DFT results

When an O atom (neighbours Ga at 1.91 Å (which has 4 O), Ga at 1.94 Å (4 O), In at 2.27 Å (6 O), In at 2.32 Å (5 O); 3.5 Å from the defect) at an O vacancy (charge +1; the missing O was bonded to 1 In, 1 Ga and 1 Zn; nearest metals Ga at 1.9 Å, Zn at 2.0 Å, In at 2.6 Å, In at 3.1 Å and Ga at 3.4 Å) in amorphous In-Ga-Zn oxide (In:Ga:Zn = 1:2:1) is calculated with LAK on r2SCAN geometries (remark: a learned potential made the glass; this form is never the stable one in HSE06), the s-like net spin within the atom's PAW radius is 0.008 electrons and the p spin population ρ_p inside the atom's PAW sphere is 0.054 electrons. When the surface step MoO₂Br₂* + Si* → MoO₂Br* + SiBr* on the (110) face of molybdenum is calculated with optB88-vdW//rev-vdW-DF2 (remark: the same calculation in rev-vdW-DF2 missed its lab check; a lower path, on which other bonds change too, may exist), the activation energy relative to the separately adsorbed reactants is 1.16 eV. When the reaction AlH2* + F* → Al vacancy + AlH2F(g) at a top Al atom (originally bonded to 5 F) on amorphous-phase AlF₃ (1.39 nm² surface cell) is calculated with ωB97M-V//r2SCAN+rVV10 (remark: not checked against measurements; a state may be metastable; one site of one small amorphous model), the desorption energy of the volatile etch product is 3.57 eV. We ran DFT-HSE06 on V_O defect in the interface region of Si₂N₂O on Si(001) (d = 2.3 Å from interface 2 into a-Si₂N₂O, local coordination 2 × Si) (remark: one site in one model; this method missed its lab check) and found that its one third of the trace of the 29Si hyperfine tensor A, atom with the most spin, charge state +1 is -993.0 MHz. We ran HSE06 on r2SCAN geometries on an O atom (bonded to 1 In, 1 Ga and 1 Zn; 3.91 Å from the defect) at interstitial H (charge -1; as H on metal; nearest metals In at 1.8 Å, Zn at 1.8 Å, In at 2.8 Å, Zn at 2.8 Å and Zn at 3.0 Å) in amorphous 3:1:2 indium-gallium-zinc oxide (remark: such values missed their lab check; a learned potential made the glass; usually not the lowest form at this charge; includes a lasting rearrangement of the glass) and found that its C_Q (e²qQ/h) of ¹⁷O is 4.54 MHz. We ran LAK on r2SCAN geometries on an In atom (bonded to 6 O; 3.99 Å from the defect) at an O vacancy holding two H (charge 0; as two H on metals; the missing O was bonded to 1 In and 2 Ga; nearest metals Ga at 1.6 Å, In at 2.2 Å, Ga at 2.5 Å, Zn at 2.9 Å and Ga at 3.6 Å) in reduced-density amorphous InGaZnO₄ (ρ = 5.53 g cm⁻³) (remark: such values missed their lab check, which had only other elements; a learned potential made the glass) and found that its quadrupole coupling constant C_Q of ¹¹⁵In is 213 MHz. When the gas-phase dissociative ionization e⁻ + HfCp(NMe2) → Hf(NMe2)⁺ + Cp + 2 e⁻ is calculated with PBE0-D3(BJ)//ωB97X-D3(BJ) (remark: not checked against measurements), the thermodynamic threshold (T = 0 K) is 10.06 eV. We ran DFT-HSE06 on the Oᵢ defect in bixbyite In₂O₃ in Ia3̄, #206 (charge -1, spin 1/2, about C1 symmetry, nucleus: In with 7 O at 2.15 to 2.42 Å, 2.15 Å from the atom with the most spin) (remark: this charge is never the stable one; the isotropic part lacks core polarization) and found that its smallest-magnitude principal component of the indium-115 hyperfine interaction is -131 MHz, its intermediate-magnitude principal value of the ¹¹⁵In hyperfine tensor is -136 MHz and its largest-magnitude principal component of the indium-115 hyperfine interaction is -147 MHz. When antipolar orthorhombic (Pbca) Hf0.5Zr0.5O2 with Y on 12.5% of the cation sites, Ge on 6.25% of the cation sites and compensating vacancies on 3.12% of the O sites (stress-free, one quasi-random Hf13Zr13Y4Ge2O62 cell) is calculated with HSE06 on r2SCAN+rVV10 geometries (remark: not checked against measurements), the calculated band gap (counting any defect levels) is 5.27 eV. We ran HSE06 ΔSCF on r2SCAN geometries on the C_O-Hᵢ associate in α-quartz SiO₂ in P3₂21, #154 (charge -1, atom: O with 2 Si at 1.59 to 1.66 Å, 2.9 Å from the defect) (remark: such values missed their lab check) and found that its O 1s BE shift vs. pristine crystal is -1.61 eV. When the aqueous cleavage of the Si-As bond of SiH2(OH)-AsH2 (a cluster model of arsenic-doped silicon) by OH⁻ (3 extra explicit H2O, [etchant] = 1 M, associative pathway) is calculated with DLPNO-CCSD(T)/CBS//B3LYP-D4 plus ωB97M-V/SMD solvation (remark: this method missed its lab check), the effective activation Gibbs energy at 25 °C (maximum rise above the lowest preceding minimum, reactants included) is 60.7 kJ/mol and the log10 of the reaction rate per bond in 1/s from the Eyring equation at 25 °C with 1 M etchant is 2.2. We ran PBE0-D3(BJ)/SMD//B3LYP-D4 on the aqueous cleavage of the Si-O bond of SiF2-O in the ring SiF2O(SiH2O)2 (a cluster model of strained SiO2) by water (3 further explicit waters, in pure water, associative path) (remark: this method missed its lab check) and found that its effective activation Gibbs energy at 25 °C (maximum rise above the lowest preceding minimum, reactants included) is 40.0 kJ/mol and its log10 k (Eyring, per bond, k in s⁻¹, 25 °C, pure water) is 5.8. When C on O's site in HfZrO4 in Pc (polar orthorhombic phase, Hf and Zr in alternate (001) planes, charge -1, spin 1/2, on the O site with 2 Hf and 2 Zr at a mean 2.19 Å, about C1 symmetry, nucleus: Zr with 6 O at 2.04 to 2.32 Å and 1 C at 2.19 Å, 2.19 Å from the atom with the most spin) is calculated with DFT-HSE06 (remark: this charge is never the stable one; the isotropic part is numerically unsure by about 3 MHz; the isotropic part lacks core polarization), the isotropic component of the ⁹¹Zr hyperfine tensor is -43.6 MHz. We ran ωB97X-D3(BJ) on gaseous InMe3(PMe3)⁻ (doublet, in loosely held pieces, anion of: trimethyl(trimethylphosphine)indium) (remark: the ion is at best metastable) and found that its zero-point energy correction is 5.945 eV. We ran LAK on r2SCAN geometries on an O atom (bonded to 3 Ga at 1.80 to 2.02 Å) in Ga₂O₃ (amorphous) (quenched structure 1, no defects) (remark: such values missed their lab check; a learned potential made the glass; the sign means little, as η is near 1) and found that its C_Q (e²qQ/h) of ¹⁷O is 4.93 MHz. We ran r2SCAN+rVV10 on Zr-doped polar orthorhombic (Pca2_1) HfO₂ with Zr on 50% of cation sites, the dopants filling adjacent cation planes normal to the polar phase's c axis in turn (zero stress, Hf₁₆Zr₁₆O₆₄ supercell, homogeneous polarization switching via the tetragonal phase) (remark: this method missed its lab check; real films switch at far lower fields) and found that its intrinsic E_c from the steepest slope of the path (forward) is 14.8 MV/cm and its ideal coercive field from the steepest point of the switching energy profile, backward is 14.7 MV/cm. We ran r2SCAN+rVV10 on AlMe2Cl adsorbed on bare hexagonal La2O3(0001) (non-dissociative adsorption, θ = 0.83 nm⁻²) and found that its shortest C_ads–La_surf bond distance is 3.14 Å, its shortest Cl_ads–La_surf bond distance is 3.05 Å, its shortest Al_ads–O_surf bond distance is 1.79 Å, its largest change in d(Al–Cl) from the free to the adsorbed molecule is 0.112 Å and its largest change in d(Al–C) from the free to the adsorbed molecule is 0.042 Å. We ran rev-vdW-DF2 on Ir_n (n = 2) on bare rutile-phase TiO₂(110) (lowest-energy isomer identified, without surface reaction) (remark: the same calculation in r2SCAN+rVV10 missed its lab check; depends on the slab's thickness) and found that its cluster binding energy per atom vs. separated adatoms on the surface (positive = bound) is 1.33 eV, its energy to remove one atom from the cluster as an isolated adatom is 2.66 eV, its energy per metal atom referenced to the bulk phase of the metal is 3.55 eV and its energy released per atom on forming the adsorbed cluster from free gas-phase atoms (positive if exothermic) is 4.16 eV. When the gas-phase reaction SiMe3(NMe2) + H2O → SiMe2(NMe2)(OH) + CH4 is calculated with r2SCAN-D4//PBE0-D3(BJ), the heat of reaction at 298 K (ΔH, negative if exothermic) is -116.5 kJ/mol. We ran DFT-PBEsol on the Cr_Si defect in zinc-blende GeSi (ordered supercell, q = 0, 2 unpaired spins) (remark: from a small supercell, whose images affect the defect strongly) and found that its d(Cr–Ge) for the 4 closest Ge atoms is 2.41 Å and its stretching force constant between chromium and each of its 4 nearest germanium atoms is 7.3 eV/Å². We ran DFT-r2SCAN on a freestanding 0.4-nm-thick (010)-oriented thin film of orthorhombic Ru₂Si in Pnma, #62 (2 monolayers, 300 K, transport along [100]) (remark: not checked against measurements; very sensitive to the Fermi level) and found that its ballistic conductance per width G/W at -0.2 eV relative to the Fermi level is 4.37 G₀/nm, its ballistic conductance per width G/W at -0.1 eV relative to the Fermi level is 2.97 G₀/nm, its ballistic conductance per width G/W at +0.1 eV relative to the Fermi level is 3.41 G₀/nm and its ballistic conductance per width G/W at +0.2 eV relative to the Fermi level is 4.55 G₀/nm. When ZrO₂ (polar orthorhombic, No. 29) doped with Y and Ta on 6.25% and 6.25% of the cation sites respectively ((001) thin film, in-plane biaxial strain +2%, one Zr₂₈Y₂Ta₂O₆₄ quasirandom supercell, homogeneous ferroelectric switching along the Pbcm path in which O²⁻ penetrates the cation planes) is calculated with DFT-r2SCAN (remark: not checked against measurements), the ferroelectric switching barrier is 157.0 meV per formula unit, the energy of the polarization-reversed state with respect to the starting state, for a fixed dopant arrangement is -0.4 meV per formula unit and the spontaneous polarization P_s (half the switched charge along c) is 73.7 μC cm⁻². We ran PBEsol ΔSCF on r2SCAN+rVV10 geometries on a C atom (in C8H8O2Ru; bonded to O and Ru, and to Cu of the surface; one of 2 alike) of reacted tricarbonyl(1,3-cyclohexadiene)ruthenium (split into C8H8O2Ru (on Cu) and CO (on Cu)) on bare Cu(111) (coverage 1.14 per nm²) (remark: its lab check passed, but had no case like this; other products may be lower) and found that its binding energy E_b of the carbon 1s level with respect to the Fermi energy after calibration to one experimental line is 286.15 eV. When an O atom (neighbours Ga at 1.99 Å (which has 5 O), In at 2.08 Å (5 O), In at 2.13 Å (5 O), In at 2.63 Å (6 O); 2.96 Å from the defect) at an O vacancy (charge +1; the missing O was bonded to 1 In, 1 Ga and 1 Zn; nearest metals In at 2.2 Å, Ga at 2.5 Å, Zn at 2.6 Å, Zn at 2.7 Å and In at 3.4 Å) in amorphous 3:2:1 indium-gallium-zinc oxide is calculated with DFT-r2SCAN (remark: not checked against measurements; a learned potential made the glass; it may ionize in a larger cell; this form is never the stable one in HSE06), the isotropic ¹⁷O hyperfine constant a_iso is -58.0 MHz, the smallest-magnitude ¹⁷O A-tensor principal component is -53.3 MHz, the principal ¹⁷O hyperfine coupling constant of intermediate magnitude is -53.9 MHz and the ¹⁷O hyperfine coupling A_zz (largest-magnitude principal value) is -66.8 MHz.